DFT results

With DFT (PBEsol), we obtain for TaTiMoP3 [P3m1] an enthalpy of formation of -0.97 eV/atom. Calculations on B2CTe [P3m1] with rev-vdW-DF2 yield an enthalpy of formation of 0.78 eV/atom. With DFT (PBE), we obtain for Mg2Cd2HgTe5 [P3m1] an enthalpy of formation of -0.56 eV/atom. With PET-MAD-S 1.6 (machine-learned potential), we obtain for ordered GaP0.75As0.25 [P3m1] an enthalpy of formation of -0.48 eV/atom. With DFT (PBE), we obtain for ordered TiHg0.5Cd0.5 [Fm-3m] an enthalpy of formation of 0.05 eV/atom. Calculations on Ta3AlC2 MAX phase with r2SCAN meta-GGA (remark: doubtful: it includes the strain energy of another functional's geometry) yield an enthalpy of formation of -0.67 eV/atom. Calculations on Ag2CuSn [Pm] with MACE-MPA-0 (machine-learned potential) yield an enthalpy of formation of 0.04 eV/atom. Calculations on 21R-silicon carbide [R3m] with PET-MAD-S 1.6+D3(BJ) (machine-learned potential) yield an enthalpy of formation of -0.36 eV/atom. Experiment gives SiC (β, cubic, F-43m) a formation enthalpy of -65.3 kJ/mol (298 K). Calculations on ordered Sc0.5Al0.5N [Pna21] with RPBE (remark: doubtful: it includes the strain energy of another functional's geometry) yield an enthalpy of formation of -1.32 eV/atom. Calculations on Nb2TaRu3 [P4/mmm] with rVV10 (remark: doubtful: it includes the strain energy of another functional's geometry) yield an enthalpy of formation of -0.25 eV/atom. Calculations on GeBiSbTe4 [P2] with SevenNet-l3i5 (machine-learned potential) yield an enthalpy of formation of -0.09 eV/atom. Calculations on ordered Na0.5Li0.5Si [Imm2] with DFT (PBE) yield an enthalpy of formation of 0.26 eV/atom. Calculations on Ge2BiSbTe5 [P1] (33% unlike-species pairs, P1 ordering) with PBEsol+SOC (remark: doubtful: it includes the strain energy of another functional's geometry) yield an enthalpy of formation of -0.08 eV/atom. Calculations on nickel(II) telluride (NiTe) [R-3m] with DFT-LDA yield an enthalpy of formation of -0.03 eV/atom. In the lab, NiTe (NiAs type, P63/mmc) shows a formation enthalpy of -37.6 kJ/mol (298 K). Calculations on Na6CdI8 [Fm-3m] with DFT-LDA (remark: doubtful: it includes the strain energy of another functional's geometry) yield an enthalpy of formation of -1.40 eV/atom. With r2SCAN meta-GGA, we obtain for PbCd2S2Se [P3m1] (remark: doubtful: it includes the strain energy of another functional's geometry) an enthalpy of formation of -0.64 eV/atom. Calculations on Sc2InGaS6 [R3] with DFT (PBEsol) yield an enthalpy of formation of -1.21 eV/atom. With SevenNet-l3i5 (machine-learned potential), we obtain for Y3CF5 [P-62m] an enthalpy of formation of -2.89 eV/atom. Calculations on copper gallium diselenide (CuGaSe2) [P63/mmc] with DFT-LDA yield an enthalpy of formation of -0.17 eV/atom. Experiment gives CuGaSe2 (I-42d) a formation enthalpy of -0.8203 eV/atom. With PBE+D3, we obtain for willemite-II Si3N4 [I-43d] (remark: doubtful: it includes the strain energy of another functional's geometry) an enthalpy of formation of -1.13 eV/atom. When Si3N4 (β, P63) is measured, the formation enthalpy is -852 kJ/mol, or -1.261 eV/atom. With r2SCAN meta-GGA, we obtain for YScO3 [Pm-3m] an enthalpy of formation of -3.40 eV/atom. Calculations on SrCaHg4Bi4 [P2/m] with DFT (PBE) (remark: doubtful: it includes the strain energy of another functional's geometry) yield an enthalpy of formation of -0.32 eV/atom. Calculations on Cd3MgTe2Se2 [Pm] with WC (remark: doubtful: it includes the strain energy of another functional's geometry) yield an enthalpy of formation of -0.58 eV/atom. With r2SCAN meta-GGA, we obtain for KLaHf2O6 [P4/mmm] an enthalpy of formation of -3.54 eV/atom.